Formula, Symmetry, Case, Method, Result, expt.
CsMn₂SnS₆, Cmcm, -, GGA-PBE, density ρ 3.30 g/cc; E_coh 3.71 eV atom⁻¹, -
K₂S₂ (dipotassium disulfide), P6₃/mmc, -, HSEsol, E_f -1.0 eV atom⁻¹, K2S2 (P-62m): formation enthalpy -432.2 kJ/mol (298 K)
Cu₃CoO₄, Pmma, -, r2SCAN+U, volume 10 Å³ per atom, -
Y₂Hf₄O₅N₄, C2/m, -, HSE, theoretical energy gap 3.6 eV, -
monoclinic copper difluoride, -, -, constrained RPA (on PBEsol's bands without spin), "U_cRPA (frontier d bands) 1.6 eV; U/W (cRPA, frontier d bands) 1.12; ratio of the intersite electron-transfer energy cost to the hopping-induced orbital broadening 1.31", -
CoPdZn2, Fm-3m, -, GGA-PBEsol, density ρ 9.81 g/cc; N(EF) 0.48 per eV per atom, -
Hf₂In₃C, P6₃/mmc, -, r²SCAN, density ρ 9.83 g/cc; energy relative to competing phases 94 meV/atom; E_coh 5.04 eV atom⁻¹; N(EF) 0.52 per eV per atom, -
Ag₃PSe₄, I4̄2m, -, r2SCAN+rVV10, E_f -0.1 eV atom⁻¹, -
CdGeO3, C2/c, -, GGA-PBE, net spin moment 0.0 μ_B/atom, -
LuZnPS, P6₃mc, -, r2SCAN+rVV10, theoretical energy gap 1.3 eV, -
MnSnF₆, R3̄, -, r2SCAN+U+rVV10, E_f -2.8 eV atom⁻¹, -
Cr₂SbO₆, P4₂/mnm, -, PBE+U, net spin moment 0.6 μ_B/atom, -
CuSi2N3, Cmc21, -, r2SCANh, E_f -0.9 eV atom⁻¹, -
RbKP₂O₆, C2, "gap: HSE06, wavelength: 589, thickness: 500", r²SCAN, theoretical EP at the smallest direct gap 0.12 eV, -
GaAl₃N₄, Pmn2₁, -, "r2SCAN, from the elastic constants", polycrystalline longitudinal sound velocity 9.68 km/s; transverse elastic wave velocity vt of the polycrystalline material 5.63 km/s; Debye temperature (TD) derived from the elastic tensor 844 K, -
LiAl₂B₆, P6/mmm, -, GGA-PBE, modulus of rigidity (G) 82 GPa; modulus of elasticity 207 GPa, -
CaAlSn, P63/mmc, -, r²SCAN, modulus of rigidity (G) 33.6 GPa; modulus of elasticity 81 GPa, -
CeMgAg₂, Fm3̄m, -, GGA-PBE, volume 23 Å³ per atom, -
Hf₃VNi₂Si₄, Cm, -, r²SCAN, modulus of rigidity (G) 87 GPa; modulus of elasticity 221 GPa, -
SrAcMnFeO₆, F4̄3m, -, r²SCAN, volume 12 Å³ per atom, -
calcite-type gallium orthoborate, -, -, r2SCAN+rVV10, theoretical energy gap 5.1 eV, -
RbCu2As, I41/amd, -, HSE, theoretical energy gap 1.8 eV, -
Cr₂PtZn, P4/mmm, -, GGA-PBE, density ρ 10.74 g/cc; energy relative to competing phases 110 meV/atom; E_coh 3.89 eV atom⁻¹; N(EF) 0.29 per eV per atom, -
CsAuO₂, Pmmm, -, r²SCAN, net spin moment 0.0 μ_B/atom, -